When CdAlSbTe (space group R3m) is calculated with hybrid DFT (HSE06), the calculated smallest direct band-gap energy Eg,dir is 1.70 eV, the bandgap calculated with spin–orbit coupling (SOC) is 1.45 eV, the density is 5.05 g/cm^3 and the E_hull (compound itself excluded from the hull) is 21 meV atom⁻¹.
When thiospinel CoRh2S4 (space group Fd-3m) is calculated with r²SCANh, the calculated smallest direct band-gap energy Eg,dir is 1.41 eV, the bandgap calculated with spin–orbit coupling (SOC) is 1.30 eV, the density is 5.43 g/cm^3 and the E_hull (compound itself excluded from the hull) is -21 meV atom⁻¹.
We ran hybrid DFT (HSE06) on C4H6ON2S2 (space group P-1) and found that its calculated smallest direct band-gap energy Eg,dir is 3.74 eV.
When HgZn4Se5 (space group R3m) is calculated with hybrid DFT (HSE06), the calculated smallest direct band-gap energy Eg,dir is 1.26 eV.